Within DFT-PBEsol, S substituting for As in B3As2Sb [I-4m2] (1 in 10) (remark: doubtful) is found to have a substitution energy of 1.28 eV.
Within r²SCAN+D3(BJ), Br substituting for Se (next to 2 Bi and 1 Sb) in BiSbSe2Te [P-1] (1 in 12) is found to have a substitution energy of -0.04 eV.
A Bi substitutional (Bi(Cu)) in fcc Cu (on 1 of 27 sublattice sites) was studied in PET-OMat-S (machine-learned potential), where its substitution energy equals 1.59 eV.
Within DFT-r2SCAN, a Se substitutional on B (Se(B)) (6-fold site) in Ru₂B₃ [P6₃/mmc] (on 1 of 24 sublattice sites) is found to have a substitution energy of 4.24 eV.